First-principles data

r²SCAN predicts that Fe1 Ga2 Y8 in #12 has an Y–Ga nearest-neighbor distance of 2.94 Å and an Y–Fe nearest-neighbor distance of 2.96 Å. r²SCAN predicts that Ba2Sr4Ca5 in C2/m has a shortest Ca–Ca distance of 3.76 Å, a Sr–Ca nearest-neighbor distance of 3.96 Å, a Ba–Ca nearest-neighbor distance of 3.97 Å and a shortest Sr–Sr distance of 3.98 Å. r²SCAN gives CdTcO4Cl in C2/m a Tc–O nearest-neighbor distance of 1.71 Å, a Cd–O nearest-neighbor distance of 2.30 Å and a Cd–Cl nearest-neighbor distance of 2.52 Å. r²SCAN gives Rh1 Si1 Zr4 in #124 a shortest Rh–Rh distance of 2.71 Å, a shortest Si–Si distance of 2.71 Å and a Zr–Rh nearest-neighbor distance of 2.82 Å. r2SCAN+rVV10 gives Al1 Po2 Tl1 in #140 an Al–Po nearest-neighbor distance of 2.75 Å and a shortest Tl–Tl distance of 3.48 Å. r2SCAN+rVV10 gives Hg1 S4 Si1 Tl2 in #121 a Si–S nearest-neighbor distance of 2.15 Å, a Hg–S nearest-neighbor distance of 2.60 Å and a Tl–S nearest-neighbor distance of 3.19 Å. r2SCAN+U+rVV10 predicts that Br2 Cu1 F1 K1 in #11 has a Cu–F nearest-neighbor distance of 1.85 Å, a Cu–Br nearest-neighbor distance of 2.37 Å and a K–F nearest-neighbor distance of 2.54 Å. r²SCAN gives Ir2 Nb1 Sb2 Y1 in #31 a Nb–Ir nearest-neighbor distance of 2.50 Å, an Ir–Sb nearest-neighbor distance of 2.65 Å and an Y–Ir nearest-neighbor distance of 2.83 Å. r2SCAN+U gives YBiCr2O6 in R3 a Cr–O nearest-neighbor distance of 1.97 Å, an Y–O nearest-neighbor distance of 2.27 Å and a Bi–O nearest-neighbor distance of 2.36 Å. r²SCAN gives smithite AgAsS<sub>2</sub> an As–S nearest-neighbor distance of 2.23 Å and an Ag–S nearest-neighbor distance of 2.53 Å. r²SCAN predicts that Ag2 C1 O3 in #159 has a C–O nearest-neighbor distance of 1.28 Å and an Ag–O nearest-neighbor distance of 2.14 Å. r2SCAN+U predicts that Ba3 O9 V1 Zr2 in #12 has a V–O nearest-neighbor distance of 1.88 Å, a Zr–O nearest-neighbor distance of 2.06 Å and a Ba–O nearest-neighbor distance of 2.86 Å. r²SCAN gives In5 Ru1 Y1 in #123 a Ru–In nearest-neighbor distance of 2.74 Å, a shortest In–In distance of 2.95 Å and an Y–In nearest-neighbor distance of 3.24 Å. r2SCAN+rVV10 gives Bi2 Fr1 In1 in #15 an In–Bi nearest-neighbor distance of 2.98 Å and a Fr–In nearest-neighbor distance of 4.00 Å. r²SCAN predicts that Cd1 F6 Na1 Zn1 in #102 has a Zn–F nearest-neighbor distance of 1.94 Å, a Cd–F nearest-neighbor distance of 2.15 Å and a Na–F nearest-neighbor distance of 2.20 Å. r2SCAN+rVV10 gives Br8 K1 Tl2 U1 in #10 a U–Br nearest-neighbor distance of 2.68 Å, a Tl–Br nearest-neighbor distance of 3.02 Å and a K–Br nearest-neighbor distance of 3.17 Å.